Calculations on initially bare Ir(100), after adsorbing 20.4 F per nm² (1.18 nm² cell) with r2SCAN+rVV10 (remark: a rebuilt layer, which a real surface needn't reach) yield a mean Bader charge before the modification (surface Ir bonded to 2 F of the added atoms) of -0.06 e, a mean Bader charge after the modification (surface Ir bonded to 2 F of the added atoms) of 0.56 e, a mean length of the intact back bonds to Ir before the modification (surface Ir bonded to 2 F of the added atoms) of 2.670 Å and a mean length of the intact back bonds to Ir after the modification (surface Ir bonded to 2 F of the added atoms) of 2.688 Å.
Calculations on initially bare tetragonal SrTiO3(001), SrO-ended, after adsorbing 5.0 HF per nm² (1.21 nm² cell) with r2SCAN+rVV10 (remark: a rebuilt layer, which a real surface needn't reach) yield a mean Bader charge before the modification (surface O bonded to 1 H of the added atoms) of -1.39 e, a mean Bader charge after the modification (surface O bonded to 1 H of the added atoms) of -1.38 e, a mean length of the intact back bonds to Sr, Ti before the modification (surface O bonded to 1 H of the added atoms) of 2.505 Å and a mean length of the intact back bonds to Sr, Ti after the modification (surface O bonded to 1 H of the added atoms) of 2.530 Å.
With r2SCAN+rVV10, we obtain for AlN(0001) with 75% of the surface Al atoms terminated by OH and 25% by H$_{2}$O, after adsorption of 4.0 HCl/nm² (1.00 nm² cell) (remark: a rebuilt layer, which a real surface needn't reach; the polar slab has an unscreened field; the starting surface has a lower form) a mean Bader charge before the modification (surface N bonded to 1 H of the added atoms) of -2.49 e, a mean Bader charge after the modification (surface N bonded to 1 H of the added atoms) of -2.08 e, a mean length of the intact back bonds to Al before the modification (surface N bonded to 1 H of the added atoms) of 1.885 Å and a mean length of the intact back bonds to Al after the modification (surface N bonded to 1 H of the added atoms) of 1.883 Å.
Calculations on a rearranged form of α-cristobalite SiO2(101) with NH2, after adsorbing 4.9 HCl per nm² (1.63 nm² cell) with r2SCAN+rVV10 (remark: the surface is metastable, as it has a lower form) yield a mean Bader charge before the modification (surface Si bonded to 1 Cl of the added atoms) of 3.33 e, a mean Bader charge after the modification (surface Si bonded to 1 Cl of the added atoms) of 3.30 e, a mean length of the intact back bonds to O before the modification (surface Si bonded to 1 Cl of the added atoms) of 1.623 Å and a mean length of the intact back bonds to O after the modification (surface Si bonded to 1 Cl of the added atoms) of 1.610 Å.
Calculations on initially unpassivated, dimerized silicon (100) in the buckled p(2×2) structure, after adsorbing 0.8 sulfur atoms per nm² (1.18 nm² cell) with r2SCAN+rVV10 yield a mean Bader charge before the modification (surface Si bonded to 1 S of the added atoms) of -0.01 e, a mean Bader charge after the modification (surface Si bonded to 1 S of the added atoms) of 0.47 e, a mean length of the intact back bonds to Si before the modification (surface Si bonded to 1 S of the added atoms) of 2.352 Å and a mean length of the intact back bonds to Si after the modification (surface Si bonded to 1 S of the added atoms) of 2.331 Å.
With r2SCAN+rVV10, we obtain for initially bare α-Al2O3(1-102), after replacing 12.3 O per nm² by S (1.22 nm² cell) (remark: a rebuilt layer, which a real surface needn't reach) a mean Bader charge before the modification (surface Al bonded to 1 S of the added atoms) of 2.59 e, a mean Bader charge after the modification (surface Al bonded to 1 S of the added atoms) of 2.54 e, a mean length of the intact back bonds to O before the modification (surface Al bonded to 1 S of the added atoms) of 1.923 Å and a mean length of the intact back bonds to O after the modification (surface Al bonded to 1 S of the added atoms) of 1.818 Å.
With r2SCAN+rVV10, we obtain for initially bare NbN(100), after replacing 5.2 N per nm² by 3 Cl each (0.78 nm² cell) (remark: a rebuilt layer, which a real surface needn't reach; the slab may be too thin) a mean Bader charge before the modification (lifted surface Nb bonded to 4 Cl of the added atoms) of 1.81 e, a mean Bader charge after the modification (lifted surface Nb bonded to 4 Cl of the added atoms) of 1.53 e, a mean length of the intact back bonds to N before the modification (lifted surface Nb bonded to 4 Cl of the added atoms) of 2.210 Å and a mean length of the intact back bonds to N after the modification (lifted surface Nb bonded to 4 Cl of the added atoms) of 2.072 Å.
Calculations on initially bare anatase TiO2(001), after replacing 3.1 O per nm² by 2 Br each (1.28 nm² cell) with r2SCAN+rVV10 (remark: a rebuilt layer, which a real surface needn't reach; the starting surface has a lower form) yield a mean Bader charge before the modification (lifted surface Ti bonded to 3 Br of the added atoms) of 2.29 e, a mean Bader charge after the modification (lifted surface Ti bonded to 3 Br of the added atoms) of 2.10 e, a mean length of the intact back bonds to O before the modification (lifted surface Ti bonded to 3 Br of the added atoms) of 1.936 Å and a mean length of the intact back bonds to O after the modification (lifted surface Ti bonded to 3 Br of the added atoms) of 1.863 Å.
With r2SCAN+rVV10, we obtain for the clean Rh(111) surface after uptake of 12.1 Cl atoms/nm² (0.75 nm² cell) (remark: a rebuilt layer, which a real surface needn't reach; r2SCAN+rVV10's magnetism here may be an artefact) a mean Bader charge before the modification (lifted surface Rh bonded to 5 Cl of the added atoms) of -0.05 e and a mean Bader charge after the modification (lifted surface Rh bonded to 5 Cl of the added atoms) of 1.00 e.
With r2SCAN+rVV10, we obtain for the clean Ru(10$\bar{1}$0) surface after uptake of 13.1 S atoms/nm² (0.92 nm² cell) (remark: a rebuilt layer, which a real surface needn't reach; r2SCAN+rVV10's magnetism here may be an artefact) a mean Bader charge before the modification (lifted surface Ru bonded to 4 S of the added atoms) of -0.04 e, a mean Bader charge after the modification (lifted surface Ru bonded to 4 S of the added atoms) of 0.52 e, a mean length of the intact back bonds to Ru before the modification (lifted surface Ru bonded to 4 S of the added atoms) of 2.652 Å and a mean length of the intact back bonds to Ru after the modification (lifted surface Ru bonded to 4 S of the added atoms) of 2.820 Å.
With r2SCAN+rVV10, we obtain for GeO$_{2}$(110) (rutile, initially clean) + 0.9 HBr(ads) per nm² (1.07 nm² cell) (remark: sensitive to the slab's thickness) a mean Bader charge before the modification (surface O bonded to 1 H of the added atoms) of -1.23 e, a mean Bader charge after the modification (surface O bonded to 1 H of the added atoms) of -1.25 e, a mean length of the intact back bonds to Ge before the modification (surface O bonded to 1 H of the added atoms) of 1.787 Å and a mean length of the intact back bonds to Ge after the modification (surface O bonded to 1 H of the added atoms) of 1.925 Å.
Calculations on the initially bare monoclinic WO$_{3}$ (001) surface at a HBr coverage of 1.8 nm⁻² (1.08 nm² cell) with r2SCAN+rVV10 yield a mean Bader charge before the modification (surface O bonded to 2 H of the added atoms) of -0.79 e and a mean Bader charge after the modification (surface O bonded to 2 H of the added atoms) of -1.22 e.